Calculated properties

HSE06 hybrid DFT gives Sr2Fe2OS2Cl2 (space group No. 139) (-2% [001] uniaxial strain) (remark: doubtful) a theoretical band gap of 1.7 eV.